compound, case, theory, remark, result
amorphous HfO2 with 6.7 OH per nm², "reaction O-H* + Hf(OtBu)4 → O-Hf(OtBu)3* + tBuOH (Hf(OtBu)4 = tetrakis(tert-butoxo)hafnium) at a full inhibitor layer of bis(dimethylamino)dimethylsilane (bound by SiMe2(NMe2)2 + H* → SiC4H12N* + C2H7N; 1.7 per nm²), less one molecule per cell,, 1.19 nm² cell", r2SCAN+rVV10, one patch of a glass that a learned potential made, shorter of the two reacting H-O distances at the TS 1.20 Å; longer of the two reacting H-O distances at the TS 1.23 Å; shorter of the two reacting Hf-O distances at the TS 2.13 Å; longer of the two reacting Hf-O distances at the TS 2.50 Å
amorphous SiO2 with 4.1 OH per nm², "reaction O-H* + Ru(acac)3 → O-Ru(acac)2* + Hacac (Ru(acac)3 = tris(acetylacetonato)ruthenium) at a full inhibitor layer of acetic acid (bound by AcOH + OH* → C2H3O2* + H2O; 3.4 per nm²), less one molecule per cell,, 1.45 nm² cell", r2SCAN+rVV10, one patch of a glass that a learned potential made; the slab has a lower form, "shorter of the two reacting H-O distances at the TS 1.19 Å; longer of the two reacting H-O distances at the TS 1.24 Å; shortest of the 3 reacting Ru–O distances at the transition state 2.02 Å; rTS(Ru–O), longest of 3 reacting contacts 3.36 Å"
"wurtzite-structure (B4) CoO(0001) with 5.7 bridging OH per nm², standing in for the native oxide of cobalt", "reaction Ru(EtCp)2 → C14H17Ru* + H* (by C-H scission, and then H2O leaves to the gas; Ru(EtCp)2 = bis(ethylcyclopentadienyl)ruthenium) at a full inhibitor layer of acetylacetone (enol) (bound by Hacac + OH* → C5H7O2* + H2O; 2.8 per nm²), less one molecule per cell,, 1.40 nm² supercell", r2SCAN+rVV10, an unconfirmed saddle, reacting H–O bond distance at the saddle point 1.22 Å; reacting C–Co bond distance at the saddle point 2.26 Å; reacting C–H bond distance at the saddle point 1.42 Å; reacting O–Co bond distance at the saddle point 2.97 Å
Ru(0001) (clean surface), "reaction [CO2]H* + RuO4 → [CO2]ORuO2(OH)* at a full inhibitor layer of HCOOH (bound by HCOOH → CHO2* + ½ H2; 7.6 per nm²), 1.57 nm² supercell", r2SCAN+rVV10, -, reacting H–O bond distance at the saddle point 1.27 Å; reacting C–O bond distance at the saddle point 1.58 Å; reacting C–H bond distance at the saddle point 1.28 Å
a-Ta2O5 (4.7 OH/nm²), "reaction O-H* + MoO2Cl2 → O-MoOCl2(OH)* at a full inhibitor layer of bis(dimethylamino)dimethylsilane (bound by SiMe2(NMe2)2 + H* → SiC4H12N* + C2H7N; 3.1 per nm²), less one molecule per cell,, 1.27 nm² supercell", r2SCAN+rVV10, one patch of a glass that a learned potential made; other bonds change too; the slab has a lower form, shorter of the two reacting H-O distances at the TS 1.18 Å; longer of the two reacting H-O distances at the TS 1.25 Å; reacting Mo–O bond distance at the saddle point 2.11 Å
a-Si3N4 slab terminated by NH2 (4.3 nm⁻²) and NH (4.3 nm⁻²), "reaction [CO2]H* + RuO4 → [CO2]ORuO2(OH)* at a full inhibitor layer of HCOOH (bound by HCOOH + NH2* → CHO2* + NH3; 4.3 per nm²), 1.16 nm² supercell", r2SCAN+rVV10, one patch of a glass that a learned potential made; the slab has a lower form, reacting H–O bond distance at the saddle point 1.29 Å; reacting C–O bond distance at the saddle point 2.11 Å; reacting C–H bond distance at the saddle point 1.27 Å
a-Al2O3 (7.2 OH/nm²), "reaction O-H* + AlMe2(OiPr) → O-AlMe2* + iPrOH (AlMe2(OiPr) = isopropoxodimethylaluminium) at a full inhibitor layer of acetylacetone (enol) (bound by Hacac + OH* → C5H7O2* + H2O; 3.6 per nm²), 1.11 nm² supercell", r2SCAN+rVV10, one patch of a glass that a learned potential made; the slab has a lower form, "shorter of the two reacting H-O distances at the TS 1.20 Å; longer of the two reacting H-O distances at the TS 1.31 Å; shortest of the 3 reacting Al–O distances at the transition state 1.81 Å; rTS(Al–O), longest of 3 reacting contacts 3.19 Å"
Cu(111) (clean surface), "reaction [C6H4S]H* + RuO4 → [C6H4S]ORuO2(OH)* at a full inhibitor layer of benzenethiol (bound by PhSH → C6H5S* + ½ H2; 5.4 per nm²), 1.48 nm² supercell", r2SCAN+rVV10, -, reacting H–O bond distance at the saddle point 1.51 Å; reacting C–O bond distance at the saddle point 1.77 Å; reacting C–H bond distance at the saddle point 1.17 Å
TiN(100) (clean surface), "reaction [C5H8O2]H* + RuO4 → [C5H8O2]ORuO2(OH)* at a full inhibitor layer of pivalic acid (bound by tBuCOOH → C5H9O2* + ½ H2; 3.9 per nm²), 1.78 nm² supercell", r2SCAN+rVV10, an unconfirmed saddle; the reference layer relaxed to a lower form, reacting H–O bond distance at the saddle point 1.06 Å; reacting C–O bond distance at the saddle point 2.18 Å; reacting C–H bond distance at the saddle point 1.61 Å
W(110) (clean surface), "reaction [C4H9O3P]H* + MoO2Cl2 → [C4H9O3P]MoOCl2(OH)* at a full inhibitor layer of butylphosphonic acid (bound by BuPO3H2 → PC4H10O3* + ½ H2; 5.4 per nm²), less one molecule per cell,, 1.48 nm² supercell", r2SCAN+rVV10, its electronic state is in doubt; the reference layer relaxed to a lower form, shorter of the two reacting H-O distances at the TS 1.15 Å; longer of the two reacting H-O distances at the TS 1.23 Å; reacting Mo–O bond distance at the saddle point 2.84 Å